Calculated properties

| compound | symmetry | case | theory | remark | result |
|---|---|---|---|---|---|
| Nb3Fe7CoAl | P3m1 | neutral niobium vacancy defect (VNb) (next to 12 Fe and 4 Nb), 36-atom simulation cell | HSE12s | not the ground state | density of states within about 0.4 eV of the Fermi energy 0.448 states/eV per atom; spin polarisation in the vicinity of the Fermi level -0.65 %; total spin magnetic moment of the cell 54.45 μ_B; largest local magnetic moment (spin contribution) 3.269 μ_B |
| Pt5PdSe12 | C2/m | neutral Pt interstitial, 36-atom cell | rMGGAC | - | density of states within about 0.4 eV of the Fermi energy 0.290 states/eV per atom |
| Mg3Y3CuGe2 | P-62m | neutral copper antisite on the yttrium site (CuY), 27-atom simulation cell | DFT (PBEsol) | - | density of states within about 0.4 eV of the Fermi energy 0.359 states/eV per atom |
| Nb4B2SnAs | P-6m2 | - | r2SCAN+SOC | - | density of states within about 0.4 eV of the Fermi energy 0.338 states/eV per atom |
| Pt8Cu | I4/mmm | platinum-site nickel (NiPt) (next to 2 Cu and 10 Pt), Ni doping level: 4.17% | DFT (PBEsol) | - | density of states within about 0.4 eV of the Fermi energy 1.339 states/eV per atom; spin polarisation in the vicinity of the Fermi level -3.62 %; largest local magnetic moment (spin contribution) 0.514 μ_B |
| Pd9CuBi2 | P4/mmm | bismuth-site antimony (SbBi), 1 out of 4 | vdW-DF3-opt2 | - | density of states within about 0.4 eV of the Fermi energy 0.685 states/eV per atom |
| RhIn5 | Pmma | - | AM05 | - | density of states within about 0.4 eV of the Fermi energy 0.371 states/eV per atom |
| La2VPt3Si4 | P-4m2 | Zn substituting for Si (site 2 of 3), 1 in 16 | DFT (r2SCAN) | - | density of states within about 0.4 eV of the Fermi energy 0.474 states/eV per atom; spin polarisation in the vicinity of the Fermi level 5.74 %; largest local magnetic moment (spin contribution) 2.061 μ_B |